Computed values

ZrSnHf2Si4O16 (Immm), -2.4% biaxial strain in the (001) plane by GGA-PBE -> electron effective mass 0.64 electron masses
Y4Ti3SnO14 (R-3m) by r²SCAN (remark: doubtful) -> electron effective mass 1.73 electron masses
ordered Al0.125In0.125Ga0.75As (#121), +0.5% uniaxial deformation along [100] by DFT-LDA -> electron effective mass 0.03 electron masses
trigonal ordered MoS<sub>1.5</sub>Te<sub>0.5</sub> (P3m1), ε<sub>biax</sub> = -4.5% in the (0001) plane, all other strains zero by GLLB-SC -> electron effective mass 0.49 electron masses
AgAlMo2O8 (P2/c) by GGA-PBEsol -> electron effective mass 2.89 electron masses
RbLaZr2O6 (Amm2) by GGA-PBE (remark: doubtful) -> electron effective mass 0.80 electron masses
rhombohedral Zr<sub>3</sub>Si<sub>3</sub>N<sub>8</sub> (R3) by GGA-PBEsol -> electron effective mass 1.05 electron masses
tetragonal BaCaTi<sub>2</sub>O<sub>6</sub> (I-42m) by GGA-PBEsol -> electron effective mass 1.05 electron masses
monoclinic Ge<sub>2</sub>As<sub>2</sub>S<sub>2</sub>Te<sub>3</sub> (Cm) by r²SCAN (remark: doubtful: the gap is so narrow that the bands may be inverted) -> electron effective mass 0.12 electron masses
rhombohedral BaB<sub>2</sub>ZrO<sub>6</sub> (R-3) by optB88-vdW -> electron effective mass 1.35 electron masses
trigonal WMoS<sub>3</sub>Se (P3m1) by PBE+D3(BJ) -> electron effective mass 0.66 electron masses
trigonal Si<sub>6</sub>GeC<sub>5</sub> (P31m), +3% uniaxial strain parallel to [11-20] by LAK -> electron effective mass 0.33 electron masses
orthorhombic AlB<sub>3</sub>N<sub>4</sub> (Imm2) by PBE+D3(BJ) (remark: doubtful) -> electron effective mass 0.94 electron masses
rhombohedral ordered PbS<sub>0.6</sub>Te<sub>0.4</sub> (R-3m), (0001) plane strained biaxially by -0.8% by GGA-PBE -> electron effective mass 0.14 electron masses
MgGeO2 (Pnma) by GLLB-SC -> electron effective mass 0.67 electron masses
Mg2GeO4 (Fd-3m) by GGA-PBEsol -> electron effective mass 0.33 electron masses
cubic Sr<sub>2</sub>TiSnO<sub>6</sub> (Fm-3m), +2% uniaxial strain parallel to [110] by GGA-PBEsol (remark: doubtful) -> electron effective mass 2.55 electron masses
marcasite-type RuAs2 (Pnnm), +0.75% uniaxial strain along [010] by GGA-PBEsol -> electron effective mass 0.74 electron masses
tetragonal SnZrSe<sub>4</sub> (I-4) by r²SCAN -> electron effective mass 0.65 electron masses
Hf2TiSiO8 (I-4m2), +2% biaxial strain in the (001) plane by DFT-LDA -> electron effective mass 1.64 electron masses
hexagonal ordered GaSe<sub>0.5</sub>S<sub>0.5</sub> (P6<sub>3</sub>mc), (0001) plane strained biaxially by -0.75% by PBE+D3(BJ) (remark: doubtful) -> electron effective mass 0.44 electron masses
trigonal InBN<sub>2</sub> (P3m1) by GGA-PBEsol -> electron effective mass 0.17 electron masses
trigonal Cd<sub>2</sub>HgZnS<sub>4</sub> (P3m1), (0001) plane strained biaxially by +1.6% by r²SCAN -> electron effective mass 0.13 electron masses
rhombohedral GeSi<sub>13</sub> (R3) by r²SCAN -> electron effective mass 0.26 electron masses
tetragonal TlReS<sub>4</sub> (I4<sub>1</sub>/amd), at a pressure of 3 GPa by GGA-PBE (remark: doubtful) -> electron effective mass 0.61 electron masses
tetragonal ordered Sn<sub>0.5</sub>Ge<sub>0.5</sub>O<sub>2</sub> (I4<sub>1</sub>/a) by GLLB-SC -> electron effective mass 0.23 electron masses
Al8AsPSb6 (Amm2), +3.6% shear strain between [001] and [100] by mBJ -> electron effective mass 0.27 electron masses
cubic Cs<sub>2</sub>CuScI<sub>6</sub> (Fm-3m) by GGA-PBE -> electron effective mass 0.50 electron masses
trigonal ordered AlSe<sub>0.75</sub>S<sub>0.25</sub> (P3m1) by DFT-LDA -> electron effective mass 0.76 electron masses
Na2CaSe2 (Ibam) by DFT-LDA -> electron effective mass 0.26 electron masses
monoclinic yttrium sesquioxide (P2<sub>1</sub>/m), (010) plane strained biaxially by +1.5% by GLLB-SC -> electron effective mass 0.97 electron masses
trigonal NaLiSO (P3m1) by AM05 -> electron effective mass 0.58 electron masses